Calculated properties

Sr3Sb2Te2S4 in R-3m, #166 | r²SCAN+rVV10 | atomic volume 28.6 Å^3/atom
ScZr5Al6 in Immm | r2SCAN meta-GGA | atomic volume 19.2 Å^3/atom
CsNaSnI6 in P312, #149 | r²SCAN+rVV10 | atomic volume 48.8 Å^3/atom
Sc3MgAg2 in P4/mmm, #123 | r2SCAN meta-GGA | atomic volume 21.1 Å^3/atom